First-principles data

When Cd₂MgSe₃ in P3m1, No. 156 (on the lattice of MgCd2S3) is calculated with r2SCAN, the harmonic mean of the directional hole effective masses is 0.350 m0.